First-principles data

According to DFT (LDA), Ba2O6TiZr [P4/mmm, #123] (remark: doubtful) has a CBM effective mass of 0.67 m0.